hydroxylated monoclinic ZrO2 (-111) surface with a bridging OH density of 4.5 nm⁻², HfCl4 adsorbed on a full inhibitor layer of aniline (bound by aniline + OH* → C6H6N* + H2O; 2.3 per nm²), less one molecule per cell,, 1.33 nm² cell by optB88-vdW//r²SCAN+rVV10 (remark: not checked against measurements; includes a rearrangement of the surface) → molecular adsorption energy (negative if bound) -2.69 eV
gaseous MoF5(NHMe) by PBE0-D3(BJ) → shortest Mo-F distance (centre to ligand) 1.834 Å, longest Mo-F distance (centre to ligand) 1.846 Å, Mo-N distance (centre to ligand) 1.912 Å, intrinsic atomic orbital charge on the central Mo 2.19 e, Bader charge on the central Mo 3.11 e
ZnInGaO4 (IGZO) in #160, Sn at the In position (Sn_In), ordered model, charge +1, no free-carrier scattering, 1e20 defects/cm³, averaged over directions by PBEsol (partly with r²SCAN force constants) + T-matrix and Boltzmann transport (remark: the same calculation in r2SCAN missed its lab check on dopants that give free carriers; the defect's scattering is probably a little low; the real, disordered material conducts heat much less well; probably a little high, from the phonon mesh) → reduction of the lattice thermal conductivity at 300 K 2.5 %, added thermal resistivity at 300 K 1.1 m K/kW
α-cristobalite SiO2 (101) with silanol number α_OH = 4.9 nm⁻² (single silanols), Hf atom (in C8H23HfN4; bonded to 4 N, and to 2 O of the surface) of the adsorbed product of the step O-Hf(NEtMe)3* + Me2NNH2 → O-Hf(NEtMe)2(NHNMe2)* + HNEtMe (earlier: Hf(NEtMe)4 binds at O-H and loses NEtMe as HNEtMe), coverage 0.61 per nm² by PBEsol ΔSCF on r²SCAN+rVV10 geometries (remark: its lab check passed, but had no case like this; its calibration, in a metal, may not carry over; the product may have lower forms; less sure for a transition metal in a compound) → core-level Hf 4f7/2 binding energy (from the vacuum level of the adsorbate-free surface, calibrated to one measured line) 20.46 eV
gas-phase reaction Pt(CH2CHCH2)2 → PtH(CH2CHCH2) + CH2CCH2 by rev-vdW-DF2//PBE0-D3(BJ) (remark: not checked against measurements) → reaction enthalpy at 298 K 249.4 kJ/mol
In-Ga-Zn oxide (amorphous, 1:1:2 metal atomic ratio), Zn atom (neighbours O at 1.97, 2.03 and 2.11 Å; H at 1.64 Å; nearest metal Zn at 2.77 Å; 1.64 Å from the defect) at interstitial H (charge -1; as H on metal; nearest metals Zn at 1.6 Å, Zn at 1.9 Å, Zn at 2.6 Å, Ga at 2.8 Å and Zn at 3.2 Å) by r²SCAN ΔSCF (remark: not checked against measurements; a learned potential made the glass; usually not the lowest form at this charge; without the cell's charged background, about 0.2 eV higher per unit of positive charge) → core-level Zn 2p binding-energy shift (relative to its element's mean in the defect-free film) 0.71 eV
gaseous Cu(acac)(PF3)⁻, doublet, anion of: (acetylacetonato)(trifluorophosphine)copper by ωB97X-D3(BJ) → zero-point energy 3.273 eV
mono-H-terminated Si(100)-(2×1) (one H bonded to each dimer atom), etch step (*Si)2(*SiH)SiH + Br2(g) → (*Si)2SiHBr + *SiHBr (Br2 breaking the Si-Si dimer bond), 1.18 nm² cell by HSE06-D3(BJ)//r²SCAN+rVV10 (remark: r2SCAN+rVV10 missed its lab check on barriers; a lower path may exist) → activation barrier (from the adsorbed state) 0.55 eV, transition-state energy (relative to the separated reactants) 0.12 eV, reverse barrier 2.87 eV, overall barrier (largest rise from any state to a later one) 0.55 eV
Al-Sc compound Al2Sc in #227, O at an interstitial site (O_i) by LAK + defect scattering theory (remark: not checked against measurements) → residual resistivity in the dilute limit 24.7 μΩ cm per at.%
oxygen-deficient antipolar Pbca Hf0.5Zr0.5O2 with cation fractions of 12.5% Y and 6.25% Ge compensated by vacancies at 3.12% of the oxygen positions, stress-free, one quasi-random Hf13Zr13Y4Ge2O62 cell by HSE06 on r²SCAN+rVV10 geometries (remark: not checked against measurements) → highest filled level relative to the polar Pca21 phase's (aligned at the anions) -0.07 eV, lowest empty level relative to the polar Pca21 phase's (aligned at the anions) -0.15 eV
amorphous HfO2 surface bearing 6.7 OH groups per nm², reaction O-[C4H12NSi]* + Hf(MeCp)2Me2 → O-Hf(MeCp)2Me* + [C4H12NSi]Me (Hf(MeCp)2Me2 = dimethylbis(methylcyclopentadienyl)hafnium) at a full inhibitor layer of bis(dimethylamino)dimethylsilane (bound by SiMe2(NMe2)2 + H* → SiC4H12N* + C2H7N; 1.7 per nm²), 1.19 nm² cell by rev-vdW-DF2//r²SCAN+rVV10 (remark: not checked against measurements; crowded by its periodic images; from a constrained structure, not a true saddle; one patch of a glass that a learned potential made; other bonds change too) → activation barrier (from the adsorbed state) 3.75 eV
hydroxylated anatase TiO2(001), with 4.7 terminal OH per nm², C atom (in C11H24HfN3; bonded to H, 2 C and Hf; one of 5 alike) of reacted HfCp(NMe2)3 (turned into C11H24HfN3 (with H from the slab, on O)), coverage 0.78 per nm² by HSE06 ΔSCF on r²SCAN+rVV10 geometries (remark: not checked against measurements; the real surface's full reconstruction is left out; other products may be lower) → core-level C 1s binding-energy shift (relative to C bonded to H, 2 C and Hf in gaseous HfCp(NMe2)3) -0.16 eV
isolated neutral Ir–Hg diatomic system, lowest electronic state found, the interaction energy over the bare nuclei's repulsion by scalar-relativistic r²SCAN (remark: not checked against measurements) → screening function (0.45 Å apart) 0.0409, screening function (0.5 Å apart) 0.0315, screening function (0.6 Å apart) 0.0196, screening function (0.7 Å apart) 0.0127, screening function (0.8 Å apart) 0.00847, screening function (0.9 Å apart) 0.00573
Hf2Si in I4/mcm, Si vacancy by RPBE + dilute-defect thermodynamics (remark: the same calculation in r2SCAN missed its lab check on diffusion in compounds) → effective (Arrhenius) formation energy at 300 °C (stoichiometric crystal) 2.45 eV, effective (Arrhenius) formation energy at 300 °C (0.2 at.% excess Hf) 0.03 eV, effective (Arrhenius) formation energy at 300 °C (0.2 at.% excess Si) 4.08 eV
In-Ga-Zn oxide (amorphous, 3:2:1 metal atomic ratio), In atom (bonded to 6 O; 3.79 Å from the defect) at an O vacancy (charge +2; the missing O was bonded to 3 In and 1 Ga; nearest metals In at 2.1 Å, In at 2.5 Å, In at 2.5 Å, Ga at 2.8 Å and Ga at 3.7 Å) by r2SCAN meta-GGA (remark: such values missed their lab check, which had only other elements; a learned potential made the glass) → quadrupole coupling C_Q of ¹¹⁵In 235 MHz, field-gradient asymmetry η 0.70
GaN (gallium mononitride), K at the Ga position (K_Ga), in its lowest form at each charge by r2SCAN meta-GGA (remark: not checked against measurements) → relaxation volume (charge -2, Fermi level at the valence band top) 15.5 Å³, relaxation volume (charge -2, Fermi level at the conduction band bottom) 4.1 Å³, slope of the formation energy with tensile biaxial strain in the (001) plane (charge -2, Fermi level at the valence band top) -271 meV/%, slope of the formation energy with tensile strain under uniaxial stress along [100] (charge -2, Fermi level at the valence band top) -91 meV/%
RhAl (rhodium aluminide) in #221, isolated [111] nanowire with a diameter of 1.33 nm, made, 54 atoms per repeat, as Al27Rh27 by PBEsol on rescaled r²SCAN geometries (remark: not checked against measurements) → excess energy over the bulk crystal (0 K) 0.589 eV/atom, excess energy per nominal surface area (0 K) 2.38 J/m²
reaction Mo((CH3)3CN)2(N(CH3)2)2* + O* → Mo(CH3C(CH2)(CH3)N)((CH3)3CN)(N(CH3)2)2* + OH* on Mo(110) by rev-vdW-DF2 (remark: this method missed its lab check) → activation barrier from the separately adsorbed reactants 1.59 eV
amorphous gallium zinc oxide with an atomic Ga:Zn ratio of 5:1, Ga atom (neighbours O at 1.82, 1.83 and 1.89 Å; nearest metal Ga at 2.72 Å; 1.71 Å from the defect) with the most spin in its sphere at an O vacancy (charge +1; the missing O was bonded to 3 Ga; nearest metals Ga at 1.6 Å, Ga at 1.7 Å, Ga at 2.6 Å, Ga at 3.3 Å and Ga at 3.4 Å) by LAK on r²SCAN geometries (remark: a learned potential made the glass; the structure isn't a minimum in HSE06; this form is never the stable one in HSE06) → net s spin on the atom (in its PAW sphere) 0.050 electrons, net p spin on the atom (in its PAW sphere) 0.087 electrons, net d spin on the atom (in its PAW sphere) 0.011 electrons
amorphous Al2O3 with 7.2 OH per nm², reaction O-H* + MoF6 → O-MoF5* + HF at a full inhibitor layer of bis(dimethylamino)dimethylsilane (bound by SiMe2(NMe2)2 + H* → SiC4H12N* + C2H7N; 1.8 per nm²), 1.11 nm² cell, gas at 10 Pa by transition-state theory on rev-vdW-DF2//r²SCAN+rVV10 (remark: not checked against measurements; from a constrained structure, not a true saddle; one patch of a glass that a learned potential made; the slab has a lower form; the top may be a constrained point on the way into the layer; with estimated vibrations) → log10 of the net rate per site in s⁻¹, ignoring competing reactions (250 °C) -2.9, log10 of the net rate per site in s⁻¹, ignoring competing reactions (400 °C) -2.4, log10 of the net rate per site in s⁻¹, ignoring competing reactions (550 °C) -2.0
an O vacancy near the interface of amorphous Al2O3 on bixbyite In2O3(001), 1.1 Å into the amorphous Al2O3 from interface 2, total charge 0, reaction: the O vacancy + H2 → 2 H on its cations by r2SCAN meta-GGA (remark: one path at one site in one model; an end point may not be fully relaxed; may include a change elsewhere in the stack; not checked against measurements) → energy of the initial state relative to the neutral site alone and H2 in the gas 0.67 eV, energy of the final state relative to the neutral site alone and H2 in the gas -0.59 eV
CCHCHC(CC)CC* dissociation into CCHCHCCC* and C2* on Ru(10-11) by harmonic transition-state theory on RPBE//rev-vdW-DF2 (remark: the barrier may be far too high, as the path may not begin at the reactant's lowest pose) → log10 of the forward rate constant in s⁻¹ (200 °C) 2.8, log10 of the forward rate constant in s⁻¹ (300 °C) 4.7, log10 of the forward rate constant in s⁻¹ (400 °C) 6.1, log10 of the backward rate constant in s⁻¹ (300 °C, per site at unit coverages) 0.3
(110)-stacked superlattice of MgO and CaO, both in the sodium chloride structure, 3 and 1 cation planes in turn, stress-free, space group Pmmm, pseudocubic axes a ≤ b by PBEsol on r²SCAN+rVV10 geometries (remark: not checked against measurements) → mean Born effective charge of O along a -2.09 e, mean Born effective charge of O along b -2.09 e, mean Born effective charge of O along c -2.13 e
Ga2O3 with an amorphous structure, O atom (bonded to 3 Ga; 2.93 Å from the defect) at an O vacancy holding two H (charge +2; as one H on metal and a hydroxyl; the missing O was bonded to 3 Ga; nearest metals Ga at 1.8 Å, Ga at 1.9 Å, Ga at 2.4 Å, Ga at 3.1 Å and Ga at 3.5 Å) by LAK on r²SCAN geometries (remark: such values missed their lab check; a learned potential made the glass) → quadrupole coupling C_Q of ¹⁷O 4.90 MHz
polar orthorhombic (Pca21) ZrO2 with Lu on 3.12% of the cation sites and Nb on 3.12% of the cation sites, stress-free, one quasi-random Zr30LuNbO64 cell, single domain, axis 1 the long one and 3 along the polarization as counted from fluorite by DFT (PBEsol) (remark: not checked against measurements) → piezoelectric constant e33 -1.55 C/m², piezoelectric constant e31 -1.69 C/m², piezoelectric constant e32 -1.81 C/m², piezoelectric constant e15 -0.27 C/m², piezoelectric constant e24 0.80 C/m²
mono-Cl-terminated Ge(100)-(2×1) (one Cl bonded to each dimer atom), etch step (*Ge)2GeCl2 + Cl(g) → (*Ge)GeCl3 + *Ge• (Cl• breaking the Ge-Ge back bond; once the site has reacted with 1 Cl2), 1.28 nm² cell by transition-state theory on RPBE//r²SCAN+rVV10 (remark: r2SCAN+rVV10 missed its lab check on barriers; includes the strain of a crowded layer; semilocal DFT tends to lower or remove radicals' barriers; the path was followed in a higher electronic state; without the halogen atom's spin-orbit coupling) → log10 of the rate of crossing the barrier in s⁻¹ (from the gas at 1 Torr, per free site, 25 °C) -1.2, log10 of the rate of crossing the barrier in s⁻¹ (from the gas at 1 Torr, per free site, 250 °C) 0.8, log10 of the rate of crossing the barrier in s⁻¹ (from the gas at 1 Torr, per free site, 600 °C) 2.0
gas-phase reaction GeCl3(OMe) → GeCl3 + OMe by a collision-limit estimate on r²SCAN-D4//PBE0-D3(BJ) (remark: not checked against measurements) → log10 of an upper bound on the high-pressure rate constant in s⁻¹ (200 °C) -17.1, log10 of an upper bound on the high-pressure rate constant in s⁻¹ (300 °C) -10.8, log10 of an upper bound on the high-pressure rate constant in s⁻¹ (400 °C) -6.4
formation of 2 O* from surface-bound O2 on the (111) facet of Ir with CH2CHCH2 already adsorbed at an areal density of 2.9 nm⁻², 1.03 nm² cell by harmonic transition-state theory on r²SCAN+rVV10//rev-vdW-DF2 (remark: the same calculation in rev-vdW-DF2 missed its lab check on clean surfaces' barriers) → log10 of the forward rate constant in s⁻¹ (200 °C) 11.5, log10 of the forward rate constant in s⁻¹ (300 °C) 11.8, log10 of the forward rate constant in s⁻¹ (400 °C) 12.0, log10 of the backward rate constant in s⁻¹ (300 °C, per site at unit coverages) -10.1
ruthenium boride (Ru2B3) in #194 by HSE06 hybrid DFT (remark: not checked against measurements) → ballistic conductance per area (across the (0001) plane) 0.351 ×10¹⁵ S/m², ballistic conductance per area (across the (10-10) plane) 0.508 ×10¹⁵ S/m², ballistic conductance per area (across the (11-20) plane) 0.539 ×10¹⁵ S/m², ballistic conductance per area (across the (10-11) plane) 0.521 ×10¹⁵ S/m², ballistic conductance per area (mean over all planes) 0.510 ×10¹⁵ S/m²
D022 Al3Ti(112) roughened by a half-monolayer strip of its own atoms between two straight steps, steps about 10.8 Å apart, 110 Å² surface cell by r²SCAN + Boltzmann transport (remark: this method missed its lab check on pure metals) → diffuseness 1 - p of electron scattering (share of drift momentum lost, 0 if specular) 0.653, added resistivity times thickness per surface of a thick film (averaged over current directions) 16.49 μΩ cm nm, added resistivity times thickness per surface of a thick film (current along [11-1], parallel to the steps) 16.24 μΩ cm nm, added resistivity times thickness per surface of a thick film (current along [1-10], across the steps) 16.69 μΩ cm nm
Zr2TlC (zirconium thallium carbide) in #194, r2SCAN structure by r²SCAN + Boltzmann transport with a constant mean free path (remark: this method missed its lab check; so anisotropic that a polycrystal's value can lie far from the mean) → apparent carrier density from the size of the mean Hall coefficient at 295 K 0.526 ×10²² cm⁻³, Hall mobility at 295 K per nm of mean free path 5.47 cm²/(V s)
electron-impact ion-pair formation from gas-phase TiHCl3 giving TiHCl2⁺ and Cl⁻ by B2GP-PLYP-D3(BJ)//ωB97X-D3(BJ) (remark: not checked against measurements; a ground state's spin is unsure) → thermochemical threshold energy at 0 K 9.34 eV